- gaseous SbMe2(OiPr)⁺, doublet, cation of: isopropoxodimethylantimony: ωB97X-D3(BJ) ZPE 4.673 eV
- Mo on Si's site near the interface of amorphous SiO2 on monolayer MoS2, 6.9 Å into the amorphous SiO2 from interface 2, at a site bonded to 4 O: r2SCAN+rVV10 (remark: one site in one model; one charge is only metastable; includes a wider rearrangement of the stack; the same calculation in HSE06 missed its lab check) CTL (0/-1) referenced to the VBM of single-layer MoS2 3.06 eV
- GeTe (germanium telluride) (space group #160), polar rhombohedral structure: r2SCAN (remark: on a k-mesh that may miss the band edges) computed band gap energy E_g 0.59 eV; vs observed: GeTe (amorphous): optical gap 0.5 eV (300 K, photon energy where absorption coefficient is 100 cm-1, optical absorption)
- Al(111) with Ag in a quarter of its top layer: PBEsol (remark: the added element's arrangement is assumed) work function φ 4.10 eV
- a shorted capacitor of wurtzite Al0.67Sc0.33N (0001) between Mo(110) electrodes, 8 cation planes thick, ordered alloy with zigzag chains of the rarer cation, bcc Mo strained to fit the film, abrupt single-domain model, with 1/3 N removed for each outermost cation at its top interface, polarized away from the top interface, planes counted from the interface that the polarization points away from: r2SCAN+rVV10 (remark: not checked against measurements) local cation–anion polar displacement normal to the interface at cation plane 8 0.55 angstrom
- HfZrO4 (space group Pc), C on O's site next to La on Zr's site, polar orthorhombic phase, Hf and Zr in alternate (001) planes, charge +1, on the O site with 2 Hf at 2.13 to 2.25 Å and 2 Zr at 2.13 to 2.26 Å: r2SCAN (remark: such values missed their lab check, which had only other elements; the frozen core may make Hf's shifts 10 to 20% too large) Hf 4f XPS binding energy shift from the pristine host (initial-state approximation, one atom 2.7 Å away from the defect center) -0.40 eV, Hf 4f XPS binding energy shift from the pristine host (initial-state approximation, one atom 2.8 Å away from the defect center) -0.16 eV, Hf 4f XPS binding energy shift from the pristine host (initial-state approximation, one atom 4.9 Å away from the defect center) 0.56 eV
- 4H-SiC (space group P63mc), Cl on C's site, 4H polytype, hexagonal (h) C site, neutral, 1 unpaired electron: r2SCAN separation between the chlorine atom and each of its 2 nearest silicon atoms 2.20 angstrom, Cl–Si bond-stretching force constant (2 nearest Si neighbours) 4.0 eV/Å², distance between Cl and its 3rd closest Si neighbor 2.51 angstrom, Cl–Si bond-stretching force constant k (3rd closest Si atom) 1.0 eV/Å², Cl–Si distance (4th nearest Si atom) 2.61 angstrom, Cl–Si stretching force constant for the 4th nearest Si atom 0.8 eV/Å²
- amorphous indium-gallium oxide (1:1 In:Ga), O atom (neighbours Ga at 1.84 Å (which has 4 O), In at 2.08 Å (5 O), In at 2.14 Å (5 O); 3.66 Å from the defect) at an O vacancy (charge +2; the missing O was bonded to 1 In and 2 Ga; nearest metals Ga at 1.7 Å, Ga at 1.8 Å, In at 2.1 Å, Ga at 2.9 Å and Ga at 3.2 Å): r2SCAN (remark: such values missed their lab check; a learned potential made the glass; includes a lasting rearrangement of the glass) C_Q (e²qQ/h) of ¹⁷O 5.80 MHz, quadrupole asymmetry parameter η 0.34